Computed values

At the r2SCAN level, Hf8C4N3 [C2/m] (remark: metallic, and in good metals electrons carry most of the heat) shows a Pugh's ratio B/G of 1.40, a longitudinal sound velocity vL of 5.98 km s⁻¹, a S-wave velocity VS of 3.62 km s⁻¹, a mean acoustic wave velocity of 4.00 km s⁻¹, a θ_Debye of 508 K and a minimum lattice thermal conductivity of 1.3 W/mK.
At the r2SCAN+U level, the sodium magnesium neptunium chloride NaMgNpCl6 [#163] shows a μ_Np of 3.71 μ_B.
According to r2SCAN, ScGa2Al [P4/mmm] has a real part of the dielectric constant at a wavelength of 633 nm of 7.1 and an optical dielectric constant (imaginary part, 633 nm) of 44.
According to r2SCAN, intermetallic Ca6GaSn2 [#189] has a compression modulus of 35 GPa.
At the r2SCAN+rVV10 level, the sodium lithium cerium selenide Na4LiCe3Se8 [#166] shows a cerium 5d density of states at the Fermi energy per eV per cerium atom of 0.007, a cerium 4f density of states at the Fermi energy per eV per cerium atom of 4.74 and a selenium 4p density of states at the Fermi energy per eV per selenium atom of 0.005.
According to HSE06, the cesium rubidium titanium fluoride Cs2RbTiF6 [#2] has a largest magnitude of the magnetisation integrated over one Ti-centred atomic sphere of 0.71 μ_B.
At the r2SCAN level, the barium bismuth platinum oxide Ba2BiPtO6 [#225] shows a total magnetic moment per atom of 0.06 μB/atom.
According to r2SCAN+U, Ca3Y9Al18CrSiO48 [#1] has an effective valence band density of states (300 K) of 3.7e+20 cm^-3, an energy separation to the next valence band of the same spin of 0.01 eV and an absolute VBM↑–VBM↓ separation of 0.01 eV.